compound, space group, system, method, remark, result
Rb2BrI, #123, "sulfur substituting for iodine, 1/8 substitution", PW91, -, total spin magnetic moment of the cell 1 μ_B; maximum site-projected spin moment 0.914 μ_B
HfTi2SiO8, #21, -, MACE-MPA-0 (machine-learned potential), -, cell volume per atom 11.5 Å^3/atom
yttrium scandium aluminum nitride (YSc2AlN4), #47, -, MACE-MPA-0 (machine-learned potential), -, cell volume per atom 11.7 Å^3/atom
NaBiS2, R-3m, "(11-20) surface, 6.1 Å film", DFT-LDA, -, electron affinity χ 4.31 eV
Al5PAs3Sb, #8, "(010)-oriented surface, 6.1 Å thick", DFT-LDA, -, ionization potential (IP) 5.30 eV
Nb2CN, #156, "(11-20)-oriented surface, 4.9 Å thick", DFT (PBE), doubtful: it includes the strain energy of another functional's geometry, surface energy per unit area 1.37 J/m^2
tin zinc oxide (Sn5ZnO6), #25, "two-dimensional structure, 1-layer-thick film", PBE+D3(BJ), -, formation energy -1.19 eV per atom
zirconium molybdenum carbide (Zr3MoC4), #166, "neutral oxygen in an interstitial position, simulation box of 32 atoms", r2SCAN meta-GGA, -, largest atomic shift in the host crystal 0.243 angstrom
TaWS4, P-3m1, "Nb substituting for Ta, 1 in 6", DFT (PBE), doubtful, DOS near EF (about ±0.4 eV) 0.321 states/eV per atom
niobium tungsten selenide (NbW3Se8), #25, -, DFT-LDA, -, cell volume per atom 19.9 Å^3/atom
vanadium nickel silicide (VNiSi), #216, "(110)-oriented surface, 7.8 Å thick", DFT (PBE), -, work function φ 4.77 eV
PdGa5, I4/mcm, "In substituting for Pd, 1 in 4", DFT (PBEsol), doubtful, substitutional energy 2.83 eV